Simulation summary

PBEsol + Landauer transport predicts that the Ag-decorated Σ9 (114)[1-10] symmetric tilt grain boundary in bcc Mo (on Mo sites, solute coverage 1.19 atoms/nm²) (remark: the same calculation in r2SCAN missed its lab check on pure metals' clean boundaries; may not be converged) has an impurity-induced excess boundary resistance (resistance × area) of 0.028 fΩ m², a resistance-area product of 0.867 fΩ m², a R̄ of 52.4 % and a conductance per area from the Landauer formula of 0.6044 ×10¹⁵ S/m².
LAK + Landauer transport gives interstitial carbon in the Σ9 (221)[1-10] symmetrical tilt boundary of CsCl-structured RuAl (areal solute density 3.75 atoms/nm²) (remark: the same calculation in r2SCAN missed its lab check on pure metals' clean boundaries; the solute changed the boundary's structure; may not be converged) an impurity-induced excess boundary resistance (resistance × area) of 0.665 fΩ m², a resistance-area product of 1.57 fΩ m², a R̄ of 68.3 % and a conductance per area from the Landauer formula of 0.4363 ×10¹⁵ S/m².
PBEsol + Landauer transport predicts that O interstitial at the asymmetric 86° (8 -9 1 5)/(4 -3 -1 -15) grain boundary in hcp Ru (ML-potential energy ranking 105 of 143 (1 = lowest energy), solute loading 0.97 atoms per nm²) (remark: the same calculation in r2SCAN missed its lab check on pure metals' clean boundaries) has an impurity-induced excess boundary resistance (resistance × area) of 0.047 fΩ m², a resistance-area product of 0.863 fΩ m², a mean probability of electron backscattering into the (8 -9 1 5) grain for incidence from that grain of 55.6 %, a mean probability of electron backscattering into the (4 -3 -1 -15) grain for incidence from that grain of 61.3 % and a conductance per area from the Landauer formula of 0.6777 ×10¹⁵ S/m².
r2SCAN + Landauer transport predicts that fcc Cu Σ5 (310)[001] symmetric tilt grain boundary with Mg segregant (on Cu sites, solute coverage 1.24 atoms/nm²) (remark: this method missed its lab check on pure metals' clean boundaries; may not be converged) has an impurity-induced excess boundary resistance (resistance × area) of -0.004 fΩ m², a resistance-area product of 0.148 fΩ m², a R̄ of 14.5 % and a conductance per area from the Landauer formula of 0.9788 ×10¹⁵ S/m².
r2SCAN + Landauer transport predicts that C at the asymmetric grain boundary (Σ75, 52.2°, (3 -4 0)/(2 -11 10)) in face-centered cubic Rh (lowest-energy configuration from the search, coverage 3.69 nm⁻²) (remark: this method missed its lab check on pure metals' clean boundaries) has an impurity-induced excess boundary resistance (resistance × area) of 0.062 fΩ m², a resistance-area product of 0.476 fΩ m², a mean probability of electron backscattering into the (3 -4 0) grain for incidence from that grain of 52.8 %, a mean probability of electron backscattering into the (2 -11 10) grain for incidence from that grain of 52.3 % and a conductance per area from the Landauer formula of 1.104 ×10¹⁵ S/m².
PBEsol + Landauer transport gives an interstitial C atom at the asymmetrical (3 -4 0)/(2 -11 10) boundary of a Σ75 (52.2°) bicrystal of CsCl-type NiAl (ML-potential energy ranking 14 of 108 (1 = lowest energy), solute loading 0.81 atoms per nm²) (remark: the same calculation in r2SCAN missed its lab check on pure metals' clean boundaries; may depend on the cell's size; may not be converged) an impurity-induced excess boundary resistance (resistance × area) of 0.043 fΩ m², a resistance-area product of 0.732 fΩ m², a mean probability of electron backscattering into the (3 -4 0) grain for incidence from that grain of 42.9 %, a mean probability of electron backscattering into the (2 -11 10) grain for incidence from that grain of 43.3 % and a conductance per area from the Landauer formula of 0.5885 ×10¹⁵ S/m².
r2SCAN + Landauer transport predicts that an interstitial fluorine impurity at the (131) twin interface in C54 TiSi2 (coverage of 2.74 solute atoms per nm², with c the longest axis and a the shortest) (remark: this method missed its lab check on pure metals' clean boundaries; may not be converged) has an impurity-induced excess boundary resistance (resistance × area) of -0.030 fΩ m², a resistance-area product of 1.92 fΩ m², a R̄ of 54.5 % and a conductance per area from the Landauer formula of 0.2842 ×10¹⁵ S/m².
r2SCAN + Landauer transport gives an interstitial fluorine impurity at the (011) twin plane of NiSi (MnP prototype) (areal solute density 1.51 atoms/nm²) (remark: this method missed its lab check on pure metals' clean boundaries; may not be converged) an impurity-induced excess boundary resistance (resistance × area) of 0.48 fΩ m², a resistance-area product of 2.32 fΩ m², a R̄ of 56.7 % and a conductance per area from the Landauer formula of 0.2440 ×10¹⁵ S/m².
PBEsol + Landauer transport gives substitutional Ru on Al sites at the θ-CuAl2 (101)[010] symmetric tilt boundary (areal solute density 4.34 atoms/nm²) (remark: the same calculation in r2SCAN missed its lab check on pure metals' clean boundaries; a lower structure of the clean boundary exists; may not be converged) an impurity-induced excess boundary resistance (resistance × area) of 0.624 fΩ m², a resistance-area product of 1.26 fΩ m², a R̄ of 56.0 % and a conductance per area from the Landauer formula of 0.4443 ×10¹⁵ S/m².
PBEsol+SOC + Landauer transport predicts that fcc Ir Σ5 (310)[001] symmetric tilt grain boundary with H segregant (interstitial site, solute coverage 4.28 atoms/nm²) (remark: the same calculation in r2SCAN missed its lab check on pure metals' clean boundaries; may not be converged) has an impurity-induced excess boundary resistance (resistance × area) of -0.006 fΩ m², a resistance-area product of 0.820 fΩ m², a R̄ of 61.5 % and a conductance per area from the Landauer formula of 0.7504 ×10¹⁵ S/m².